Computed values

non-spin-polarized r2SCAN+rVV10//rev-vdW-DF2 predicts that the reaction Ti(N(CH3)2)2Cl2* + H* → Ti(N(CH3)2)Cl2* + HN(CH3)2* on Al3Ti(110) (remark: the same calculation in rev-vdW-DF2 missed its lab check; these minima needn't be the lowest) has a forward barrier from the local minimum just before the transition state of 1.496 eV and a reverse barrier from the local minimum just after the transition state of 0.986 eV. non-spin-polarized r2SCAN+rVV10//rev-vdW-DF2 gives the reaction CH3CH2CH2C* → CH3CH2CHC* + H* on Rh(211) (remark: the same calculation in rev-vdW-DF2 missed its lab check; these minima needn't be the lowest) a forward barrier from the local minimum just before the transition state of 0.525 eV and a reverse barrier from the local minimum just after the transition state of 0.643 eV. non-spin-polarized r2SCAN+rVV10//rev-vdW-DF2 in VASP predicts that the reaction Ir(MeCp)* → Ir(cyclo[C(CH2)CHCHCHCH])* + H* on Ir(111) (remark: the same calculation in rev-vdW-DF2 missed its lab check; these minima needn't be the lowest) has a forward barrier from the local minimum just before the transition state of 1.020 eV and a reverse barrier from the local minimum just after the transition state of 0.065 eV. non-spin-polarized r2SCAN+rVV10//rev-vdW-DF2 in VASP predicts that the reaction SiF3CH3* → SiF2CH3* + F* on CsCl-type RuSi(110) (remark: the same calculation in rev-vdW-DF2 missed its lab check; these minima needn't be the lowest) has a forward barrier from the local minimum just before the transition state of 1.162 eV and a reverse barrier from the local minimum just after the transition state of 0.243 eV. non-spin-polarized r2SCAN+rVV10//rev-vdW-DF2 in VASP predicts that SiF* → F* + Si* on Mo(110) (remark: the same calculation in rev-vdW-DF2 missed its lab check; these minima needn't be the lowest) has a forward barrier from the local minimum just before the transition state of 1.188 eV and a reverse barrier from the local minimum just after the transition state of 1.029 eV. non-spin-polarized r2SCAN+rVV10//rev-vdW-DF2 in VASP predicts that the reaction chd* → cyclo[CH2CHCHCHCHCH]* + H* on C49-TiSi2(021) (chd: 1,3-cyclohexadiene) (remark: the same calculation in rev-vdW-DF2 missed its lab check; these minima needn't be the lowest) has a forward barrier from the local minimum just before the transition state of 0.101 eV and a reverse barrier from the local minimum just after the transition state of 0.564 eV. non-spin-polarized r2SCAN+rVV10//rev-vdW-DF2 in VASP gives the reaction SiN* → N* + Si* on NiSi(111) (remark: the same calculation in rev-vdW-DF2 missed its lab check; these minima needn't be the lowest) a forward barrier from the local minimum just before the transition state of 0.893 eV and a reverse barrier from the local minimum just after the transition state of 1.530 eV. non-spin-polarized r2SCAN+rVV10//rev-vdW-DF2 in VASP gives the reaction PhEt* → cyclo[C(CHCH3)CHCHCHCHCH]* + H* on Ru(10-11) (PhEt: ethylbenzene) (remark: the same calculation in rev-vdW-DF2 missed its lab check; these minima needn't be the lowest) a forward barrier from the local minimum just before the transition state of 0.048 eV and a reverse barrier from the local minimum just after the transition state of 0.646 eV.